Calculated properties

Task: estimate the HSE06+SOC result for holes in Ag1 C6 F5 in Cmcm.
Answer: Seebeck coefficient at 900 K (doping 1e+18 per cm³) 667 μV/K, Seebeck coefficient at 900 K (doping 1e+19 per cm³) 469 μV/K, Seebeck coefficient at 900 K (doping 1e+20 per cm³) 272 μV/K and Seebeck coefficient at 900 K (doping 1e+21 per cm³) 87 μV/K

Task: estimate the r²SCAN+rVV10 and r²SCAN result for As1 Ca4 N1 Te1 in Cmcm.
Answer: mean longitudinal polar phonon 29 meV

Task: estimate the r2SCAN result for Li3VO4·6H2O in R3 (at T = 300 K).
Answer: lattice thermal conductivity (a) 3.0 W/(m K), lattice thermal conductivity (b) 3.0 W/(m K) and lattice thermal conductivity (c) 2.9 W/(m K)

Q: What does r²SCAN+rVV10 give for CHN5O3 in Cc?
A: The isochoric specific heat at 298 K is 0.899 J/(g K).

Q: What does r2SCAN give for Mo1 O3 in P63 (at T = 300 K)?
A: The lattice thermal conductivity (a) is 7.6 W/(m K), the lattice thermal conductivity (b) is 7.6 W/(m K) and the lattice thermal conductivity (c) is 8.7 W/(m K).

Q: What does r2SCAN give for Ge3 Sc1 in Cmcm?
A: The mean on site force constant (Sc) is 115 N/m and the mean on site force constant (Ge) is 105 N/m.

Q: What does r²SCAN+rVV10 and r²SCAN give for Bi2 O4 Zn1 in C2/m?
A: The electron Frohlich coupling is 2.28, the electron polaron binding is 101 meV, the electron polaron mass is 0.83 m_e, the hole Frohlich coupling is 3.60, the hole polaron binding is 162 meV and the hole polaron mass is 3.1 m_e.

Q: What does r2SCAN give for WRu3 in P-6m2 (at 600 K)?
A: The median free path (heat carriers) is 13 nm, the median speed (heat carriers) is 2.1 km/s and the median lifetime (heat carriers) is 5.8 ps.